{"compound": "tetragonal PdAs2", "space_group": "I4/mmm, #139", "method": "PBE", "density of states N(E) averaged over approximately EF ± 0.4 eV [states/eV per atom]": 0.401}
{"compound": "hexagonal BiNa3(0001) surface", "space_group": "P6_3/mmc, #194", "system": "11.2 Å film", "method": "r2SCAN", "surface formation energy [J m-2]": 0.4}